First-principles data

DFT-r2SCAN gives W5Cr in P4/mmm (on the lattice of V5Cr) a nearest-neighbor distance averaged over all atoms of 2.545 Å and an avg. 1NN shell distance (W site) of 2.655 Å.

PBEsol+D3(BJ) gives AgBi3O6 in No. 10 an atomic volume of 14 Å³/atom.

HISS predicts that CdZn2S2Se in No. 21 has a theoretical bandgap energy of 2.4 eV.

MS1 gives Sr2CaO2ClBr in No. 107 (remark: doubtful) a directionally averaged hole effective mass (harmonic mean) of 1.080 m0.

r2SCAN+rVV10 gives TaWSe2Te2 in No. 156 a density of states N(E) averaged over approximately EF ± 0.2 eV of 0.475 states/eV per atom.

DFT-HSE06 predicts that W3ZrTi2N6 in P4/mmm has a ΔEf of -0.7 eV/atom.

DFT-HSE06 gives BaSrNb2O6 in No. 225 (at 10 GPa) (remark: without LO-TO splitting) a maximum zone-center phonon frequency (no LO-TO splitting) of 799 1/cm.

DFT-r2SCAN gives MoSi2 in No. 63 a density of states N(E) averaged over approximately EF ± 0.2 eV of 0.348 states/eV per atom.

HISS predicts that Mo4Cu in No. 87 (on the lattice of Mo4Ag) has a theoretical bandgap energy of 0.0 eV.

HISS+SOC gives CsC2O2 in No. 12 a theoretical min. direct gap of 4.753 eV.

PET-OMAD-S (machine-learned potential) gives ScZr2Al in No. 119 (remark: without LO-TO splitting) a maximum zone-center phonon frequency (no LO-TO splitting) of 265 1/cm.

DFT-r2SCAN predicts that K3AgBr3I in No. 8 (remark: without LO-TO splitting) has a maximum zone-center phonon frequency (no LO-TO splitting) of 158 1/cm.

DFT (LDA) predicts that HfZrTi2N4 in No. 65 has a ΔEf of -2.1 eV/atom.

SevenNet-l3i5 (machine-learned potential) gives MgZnSeTe in No. 160 (-0.8% biaxial strain in the (0001) plane) an energy difference ΔE with respect to the unstrained lattice of 1.067 meV atom⁻¹ and an average in-plane stress (σxx + σyy)/2 (tensile > 0) of -0.755 GPa.

DFT-r2SCAN gives LaAuZn3 in No. 107 (on the lattice of SrAuZn3) a nearest-neighbor distance averaged over all atoms of 2.718 Å and a mean bond length between the La site and its 16 nearest neighbours of 3.414 Å.

DFT-r2SCAN gives V5Mo in No. 65 a unit-cell edge length a of 4.246 Å, a b-axis length of 12.81 Å, a unit-cell parameter c of 3.007 Å, a ρ of 7.123 g cm⁻³ and a nearest-neighbor distance averaged over all atoms of 2.564 Å.

optPBE-vdW predicts that BSe in No. 164 has a relative energy vs. the R-3m polymorph of 1.89 meV atom⁻¹.

DFT (LDA) predicts that CuInSn in R-3m has a density of states N(E) averaged over approximately EF ± 0.2 eV of 0.390 states/eV per atom.

DFT-PBEsol gives MgCd2S3 in No. 164 a theoretical min. direct gap of 1.404 eV.

AM05 predicts that ZrPd8 in No. 139 (remark: doubtful: it includes the strain energy of another functional's geometry) has a ΔEf of -0.4 eV/atom.

DFT-HSE06 gives V4NbGe4 in No. 87 a theoretical bandgap energy of 0.0 eV.

DFT-HSE06 gives TiNbN2 in No. 141 a density of states N(E) averaged over approximately EF ± 0.2 eV of 0.366 states/eV per atom.

PET-MAD-S 1.6 (machine-learned potential) predicts that GaAl2B2N5 in No. 8 has a Hill-averaged shear modulus GH of 165.6 GPa, an E_VRH of 407.3 GPa, a Poisson's ratio (Voigt–Reuss–Hill average) of 0.230, an estimated Vickers hardness (empirical correlation) of 25.00 GPa, a longitudinal sound velocity vl (polycrystalline) of 10.66 km/s and an aggregate shear-wave velocity VS of 6.315 km/s.

DFT-PBEsol gives LiNb3O8 in Cm a static εr of 31. When LiNb3O8 (P21/c) is measured, the static permittivity is 34.

MACE-MPA-0+D3(BJ) (machine-learned potential) gives Ga4TeSe2S in No. 6 a B0 of 31 GPa.

TASK predicts that GaB2NP2 in No. 156 has a directionally averaged hole effective mass (harmonic mean) of 0.331 m0.

PET-OMat-S+D3(BJ) (machine-learned potential) predicts that Cd6Be2Se5Te3 in No. 156 has a C44 of 12.40 GPa, a Poisson's ratio (Voigt–Reuss–Hill average) of 0.370, a longitudinal sound velocity vl (polycrystalline) of 3.479 km/s, an aggregate shear-wave velocity VS of 1.579 km/s and a Debye characteristic temperature from elastic data of 175.3 K.

M06-SX gives ordered Mg0.75Hg0.25Se in No. 221 a theoretical bandgap energy of 0.0 eV.

r2SCAN+SOC gives BaAgSi3 in I4mm a density of states N(E) averaged over approximately EF ± 0.2 eV of 0.214 states/eV per atom.

DFT-r2SCAN gives Sn7S3Se4 in R3m an atomic volume of 26 Å³/atom.

rev-vdW-DF2 gives Nb2TiSnS8 in P-1 a density of states N(E) averaged over approximately EF ± 0.4 eV of 0.432 states/eV per atom.

DFT-r2SCAN gives BeZn3S4 in No. 121 an electron effective mass m* of 0.24 m0.